{"compound": "C13H16O4S2", "space_group": "P2_1", "method": "r2SCAN+rVV10", "energy offset between the first and second valence bands [eV]": 0.00}
{"compound": "monoclinic Cu2GeS3", "method": "DFT-r2SCAN", "energy offset between the first and second valence bands [eV]": 0.03}
{"compound": "ZrTeO5", "space_group": "C2/c", "method": "DFT-r2SCAN", "energy offset between the first and second valence bands [eV]": 0.21}
{"compound": "Sm4HoN5", "space_group": "I4", "method": "DFT-r2SCAN", "energy offset between the first and second valence bands [eV]": 0.00}
{"compound": "InVO2(SeO3)2", "space_group": "Pm", "method": "DFT-r2SCAN", "energy offset between the first and second valence bands [eV]": 0.10}
{"compound": "PbGe(PO4)2", "space_group": "C2/c", "method": "DFT-r2SCAN", "energy offset between the first and second valence bands [eV]": 0.17}
{"compound": "C12H8AgF6N6P", "space_group": "P-1", "method": "r2SCAN+rVV10", "energy offset between the first and second valence bands [eV]": 1.65}
{"compound": "Ag(NH3)2F·2NH3", "space_group": "Pnna", "method": "r2SCAN+rVV10", "energy offset between the first and second valence bands [eV]": 0.00}
{"compound": "RuSeS", "space_group": "Fdd2", "method": "DFT-r2SCAN", "energy offset between the first and second valence bands [eV]": 0.00}
{"compound": "SrUO4", "space_group": "Pbcm", "method": "DFT-r2SCAN", "energy offset between the first and second valence bands [eV]": 0.00}
{"compound": "Ca5TiSn4(BO3)10", "space_group": "P-1", "method": "DFT-r2SCAN", "energy offset between the first and second valence bands [eV]": 0.00}
{"compound": "BaIn2Te4", "space_group": "I422", "method": "r2SCAN+rVV10", "energy offset between the first and second valence bands [eV]": 0.01}